Simulation summary

Cs2HgTe2 (C2/m) by DFT (PBE) → net spin moment 0.00 μ_B/atom
Fe2LiO3 (Cc, no. 9) by r2SCAN+U → net spin moment 0.00 μ_B/atom
ordered Mg0.75Zn0.25S (Cmmm, no. 65) by r2SCANh → net spin moment 0.00 μ_B/atom
IrSbTe (Pca2_1, no. 29) by DFT (PBE) → net spin moment 0.00 μ_B/atom
Li2AuF6 (P42/mnm) by r2SCAN meta-GGA → net spin moment 0.00 μ_B/atom
MnCa2Ge2 (Cmcm, no. 63) by r2SCAN meta-GGA → net spin moment 0.00 μ_B/atom
Sm3B4N (R-3m, no. 166) by DFT (PBE) (remark: 4f moments left out) → net spin moment 0.00 μ_B/atom
Li5Fe2N4 (C2) by r2SCAN meta-GGA → net spin moment 0.09 μ_B/atom
Zr3Si2 (P4/mbm, no. 127) by r2SCAN meta-GGA → net spin moment 0.00 μ_B/atom
InLi5O4 (C2, no. 5) by r2SCAN meta-GGA → net spin moment 0.00 μ_B/atom
Pt3MgCa6 (P6_3mc, no. 186) by DFT (PBE) → net spin moment 0.00 μ_B/atom
SnSe (tin selenide) (P6_3mc, no. 186) by rev-vdW-DF2 → net spin moment 0.00 μ_B/atom
Os2SrP2 (I4/mmm, no. 139) by DFT (PBE) → net spin moment 0.00 μ_B/atom
HBrO3 (Cc, no. 9) by r2SCAN+D4 → net spin moment 0.00 μ_B/atom
NiBiF6 (R-3, no. 148) by r2SCAN+U → net spin moment 0.13 μ_B/atom
Au4Al (I4/m) by DFT (PBE) → net spin moment 0.00 μ_B/atom
Ca3Fe2Si3O12 (Ia-3d) by r2SCAN meta-GGA → net spin moment 0.00 μ_B/atom
Bi3Cs5B2S10 (P2/m, no. 10) by r2SCAN+rVV10 → net spin moment 0.00 μ_B/atom
AuTlS2 (P2/c, no. 13) by r2SCAN+rVV10 → net spin moment 0.00 μ_B/atom
LiCo2F8 (P-1) by r2SCAN+U → net spin moment 0.00 μ_B/atom
Pt2Ca2Ge (Immm, no. 71) by DFT (PBE) → net spin moment 0.00 μ_B/atom
CoO(OH) (cobalt oxyhydroxide) (R3m, no. 160) by DFT (PBEsol) → net spin moment 0.00 μ_B/atom
CrAgF5 (C2/c, no. 15) by r2SCAN meta-GGA → net spin moment 0.57 μ_B/atom
Li3NbTe4 (P-43m) by r2SCAN meta-GGA → net spin moment 0.00 μ_B/atom
Ir2S3 (iridium(III) sulfide) (Pbcn, no. 60) by r2SCAN meta-GGA → net spin moment 0.00 μ_B/atom
VCoB8 (P21/c) by DFT (PBE) → net spin moment 0.00 μ_B/atom
fcc iron monohydride by r2SCAN meta-GGA → net spin moment 1.27 μ_B/atom [measured: FeH (ε' (double hcp), P63/mmc): saturation moment per atom 1.1 μB (0 K, approximate, x about 1)]
BeCu2O3 (I-4m2, no. 119) by HSE06 hybrid DFT → net spin moment 0.00 μ_B/atom
Li9Cr2N7 (P1) by r2SCAN meta-GGA → net spin moment 0.00 μ_B/atom
Al2NiMg2Sc (Cmcm, no. 63) by DFT (PBE) → net spin moment 0.00 μ_B/atom
Rh2CeP2 (P4/nmm, no. 129) by r2SCAN meta-GGA → net spin moment 0.00 μ_B/atom
Li2MnN2H2 (P-42_1m, no. 113) by r2SCAN+rVV10 → net spin moment 0.00 μ_B/atom